Simulation summary

r2SCAN+rVV10 predicts that C11H11BrN2O2 (P2_1, #4) has an electron effective mass for density of states calculations of 7.6 m_e, a N_C (300 K) of 5.3e+20 per cm³, a gap to the next-higher conduction band of 0.00 eV, an effective hole mass of 2.8 m_e, a valence band DOS mass of 3.5 m_e and a N_v at 300 K of 1.6e+20 per cm³.

r²SCAN predicts that Pr3Si2S8I (C2/c, #15) has an electron effective mass for density of states calculations of 2.5 m_e, a N_C (300 K) of 9.9e+19 per cm³, a gap to the next-higher conduction band of 0.00 eV, an effective hole mass of 1.4 m_e, a valence band DOS mass of 1.7 m_e and a N_v at 300 K of 5.5e+19 per cm³.

r²SCAN gives CoCuS2 (P2_1/m, #11) an electron effective mass for density of states calculations of 1.7 m_e, a N_C (300 K) of 5.6e+19 per cm³, a gap to the next-higher conduction band of 0.32 eV, an effective hole mass of 1.4 m_e, a valence band DOS mass of 2.3 m_e and a N_v at 300 K of 8.6e+19 per cm³.

r²SCAN predicts that HfCuTlSeS2 (Cmcm, #63) has an electron effective mass for density of states calculations of 1.7 m_e, a N_C (300 K) of 5.4e+19 per cm³, a gap to the next-higher conduction band of 0.00 eV, an effective hole mass of 0.59 m_e, a valence band DOS mass of 1.3 m_e and a N_v at 300 K of 3.9e+19 per cm³.

r2SCAN+rVV10 predicts that K3I2Br (Immm, #71) has an electron effective mass for density of states calculations of 0.35 m_e, a N_C (300 K) of 5.2e+18 per cm³, a gap to the next-higher conduction band of 1.61 eV, an effective hole mass of 1.8 m_e, a valence band DOS mass of 2.1 m_e and a N_v at 300 K of 7.8e+19 per cm³.

r2SCAN+rVV10 predicts that C8H30N4O12P4 (P-1) has an electron effective mass for density of states calculations of 2.8 m_e, a N_C (300 K) of 1.1e+20 per cm³, a gap to the next-higher conduction band of 0.45 eV, an effective hole mass of 10 m_e, a valence band DOS mass of 11 m_e and a N_v at 300 K of 9e+20 per cm³.

r2SCAN+rVV10 predicts that BiAsS3 (Pnma, #62) has an electron effective mass for density of states calculations of 0.73 m_e, a N_C (300 K) of 1.6e+19 per cm³, a gap to the next-higher conduction band of 0.00 eV, an effective hole mass of 1.0 m_e, a valence band DOS mass of 2.0 m_e and a N_v at 300 K of 7e+19 per cm³.

r2SCAN+U gives FrUBr6 (R-3m) an electron effective mass for density of states calculations of 7.4 m_e, a N_C (300 K) of 5e+20 per cm³, a spacing of the two lowest conduction bands in the spin channel of the CBM of 0.01 eV, an effective hole mass of 2.6 m_e, a valence band DOS mass of 6.0 m_e and a N_v at 300 K of 3.6e+20 per cm³.